Calculated properties

Compound, System, Method, Remark, Initial-state Zn 1s core-level binding energy shift relative to the Zn average in the defect-free film [eV], "ΔEB(Zn 1s, initial state) with respect to the same site in the defect-free cell [eV]"
underdense amorphous InGaZnO4 of density 4.75 g/cm³, "Zn atom (bonded to 4 O; 2.40 Å from the defect) at interstitial H (charge -1; as a hydroxyl; nearest metals Zn at 2.4 Å, Zn at 2.4 Å, Zn at 2.5 Å, Zn at 2.5 Å and Ga at 2.6 Å)", r²SCAN, "not checked against measurements; a learned potential made the glass; it may ionize in a larger cell; metals trap two of the electrons, and in HSE06 such forms are almost never as stable as charge +1; without the cell's charged background, about 0.2 eV higher per unit of positive charge; with the core hole its sign may differ", 0.13, -0.08
amorphous InZnO_x (In/Zn = 1/2), "Zn atom (bonded to 4 O; 3.46 Å from the defect) at interstitial H (charge +1; as a hydroxyl; nearest metals Zn at 2.3 Å, Zn at 2.4 Å, In at 2.4 Å, Zn at 2.4 Å and In at 2.8 Å)", r²SCAN, "not checked against measurements; a learned potential made the glass; without the cell's charged background, about 0.2 eV higher per unit of positive charge; with the core hole its sign may differ", 0.39, 0.04